Computed values

## monoclinic ZrO2 in P21/c, Al on Zr's site next to C on O's site, charge +2, spin 1/2, on the O site with 3 Zr at a mean 2.09 Å, about C1 symmetry, nucleus: O with 1 C at 1.38 Å and 2 Zr at 2.13 to 2.19 Å, 1.38 Å from the atom with the most spin
PBEsol on HSE06 geometries results
¹⁷O Fermi contact term: -2.16 MHz
¹⁷O anisotropic hfi parameter (A∥ − a)/2: -10.4 MHz
¹⁷O quadrupolar coupling constant C_Q: -6.30 MHz
N↑ − N↓ in the atom's Voronoi cell: 0.071 electrons

## (101) face of α-cristobalite (SiO2) bearing 4.9 single silanols (≡Si–OH) per square nanometre, reaction O-Al(iBu)2* + H2O → O-Al(iBu)(OH)* + isobutane (co-reactant's ligand exchange; following O-H* + Al(iBu)3 → O-Al(iBu)2* + isobutane; the grafted Al is bonded to one O and one OH of the surface), simulation box cross-sectional area: 1.63 nm2
transition-state theory on HSE06-D3(BJ)//r²SCAN+rVV10 with a CCSD(T) cluster correction results
remark: r2SCAN+rVV10 missed its lab check on barriers
log10 of the reaction rate per free site (s⁻¹) from the gas phase at 1 Torr and 200 °C: 2.2
log10 of the reaction rate per free site (s⁻¹) from the gas phase at 1 Torr and 300 °C: 2.1
log10 of the reaction rate per free site (s⁻¹) from the gas phase at 1 Torr and 400 °C: 2.0
log_10 k(100 °C) for barrier crossing by the adsorbed reactant (k in s⁻¹): 2.2
log_10 k(200 °C) for barrier crossing by the adsorbed reactant (k in s⁻¹): 4.3
log_10 k(300 °C) for barrier crossing by the adsorbed reactant (k in s⁻¹): 5.7

## low-density amorphous structure of InGaZnO4 at 5.24 grams per cubic centimetre, metal atom (of those within 4 Å) whose 1s level changes most at an O vacancy (charge +2)
HSE06 ΔSCF on r²SCAN geometries results
remark: not checked against measurements; a learned potential made the glass; some sites aren't minima in HSE06; most sites include a lasting rearrangement of the glass
Zn 2p binding energy shift scatter (1σ, 21 sites where the selected atom is Zn): 0.54 eV

## H adatom on Al-terminated RuAl(100) at an H precoverage of 13.0 nm⁻², slab area 1.07 × 10⁻¹⁴ cm² per cell
RPBE//rev-vdW-DF2 results
remark: the same calculation in rev-vdW-DF2 missed its lab check on clean surfaces
formation energy referenced to gas-phase H2: -0.23 eV
shift in adsorption energy vs. the clean surface (positive if weaker): -0.06 eV

## reaction Cu(dmap)2* → Cu(dmap)* + dmap* on Al-terminated θ-CuAl2(001) precovered with 2.7 C2H5 per nm², 1.83 nm² cell, dmap: 1-dimethylamino-2-propoxide
r²SCAN+rVV10//rev-vdW-DF2 results
remark: the same calculation in rev-vdW-DF2 missed its lab check on clean surfaces' barriers; the saddle has no imaginary mode on a rigid slab; the surface itself rearranges; the clean surface's value is doubtful
transition-state destabilisation relative to the clean surface, both energies referenced to the gas (positive = less stable): -0.26 eV

## alpha-Al2O3 in #167, lanthanum–zinc defect pair (LaAl–ZnAl), energetically preferred configuration in each charge state
r²SCAN results
remark: the supercell may bias an open shell's anisotropy; not checked against measurements
lowest eigenvalue of the elastic dipole tensor in charge state 0 (positive for lattice expansion): 25.3 eV
median of the three elastic dipole tensor eigenvalues for the defect with charge 0 (positive when the crystal tends to expand): 37.2 eV
largest principal value of the elastic dipole tensor in charge state 0 (positive for lattice expansion): 44.5 eV

## (0001) surface of β-Si3N4 with OH and NH coverages of 6.0 and 6.0 nm⁻², B atom (bonded to 3 F, and to O of the surface) of intact adsorbed BF3, surface coverage 0.67 nm⁻²
r²SCAN ΔSCF on r²SCAN+rVV10 geometries results
remark: its lab check passed, but had no case like this; the surface is metastable, as it has a lower form; a bond of the surface opens
E_B(B 1s) (adsorbate-free surface E_vac = 0, calibrated to one experimental line): 199.04 eV

## clean AlAs(110), reaction GeH4(g) → GeH3* + H* (dissociative adsorption; GeH3 goes to the Al atom and H to the As atom) at two bonded surface atoms (bare Al and bare As), 1.36 nm² cell
r²SCAN+rVV10 results
remark: charges from the smooth valence density
Bader atomic charge on the reacting As centre at the saddle point: -1.37 e
Bader atomic charge on the reacting Al centre at the saddle point: 1.93 e
Bader atomic charge on the reacting Ge centre at the saddle point: 0.66 e
Bader atomic charge on the reacting H centre at the saddle point: -0.35 e

## gaseous SeMe(NHMe), name: methyl(methylamido)selenium
G0W0@ωB97X-D3(BJ)//ωB97X-D3(BJ) results
remark: not checked against measurements
ionisation energy of occupied level 11, counted from the highest, degenerate levels grouped: 22.1 eV
ionisation energy of occupied level 12, counted from the highest, degenerate levels grouped: 23.8 eV
ionisation energy of occupied level 13, counted from the highest, degenerate levels grouped: 27.8 eV

## SiO2 on the {0001} faces of 4H-SiC, O atom (bonded to 2 Si at 1.60 to 1.61 Å with an angle of 150°; 3.1 Å from the defect's centre; 3.6 Å into the amorphous SiO2 from the interface at the Si face (0001) of 4H-SiC) at an O vacancy with added 2 H (charge 0; 1.0 Å into the amorphous SiO2 from the interface at the Si face (0001) of 4H-SiC) in a stack
PBEsol ΔSCF on HSE06 geometries results
remark: atoms' shifts narrowly missed their lab check; one small model of the interface
change in the same atom's O 1s binding energy on introducing the defect: -0.15 eV
O 1s binding-energy shift excluding final-state screening, vs. the same atom with no defect: -0.15 eV
core-hole screening contribution to the O 1s shift with respect to the same atom in the absence of the defect: 0.00 eV

## the aqueous equilibrium [Hf(HPO4)(H2O)6]²⁺ + H3PO4 ⇌ [Hf(H2PO4)2(H2O)6]²⁺, ligand, in any protonation state: phosphate
PBE0-D3(BJ)/SMD//B3LYP-D4 with 12 explicit outer waters results
remark: not checked against measurements, and ωB97M-V/SMD's mean absolute error on binding constants is 2.5 log units
log K_eq at 25 °C: -0.8

## gaseous TaMe3, name: trimethyltantalum
G0W0@ωB97X-D3(BJ)//ωB97X-D3(BJ) results
remark: not checked against measurements; a ground state's spin is unsure; spin-contaminated
ionisation energy of occupied level 1, counted from the highest, degenerate levels grouped: 6.2 eV
ionisation energy of occupied level 2, counted from the highest, degenerate levels grouped: 10.0 eV
ionisation energy of occupied level 3, counted from the highest, degenerate levels grouped: 11.2 eV
ionisation energy of occupied level 4, counted from the highest, degenerate levels grouped: 13.9 eV
ionisation energy of occupied level 5, counted from the highest, degenerate levels grouped: 14.2 eV
ionisation energy of occupied level 6, counted from the highest, degenerate levels grouped: 21.7 eV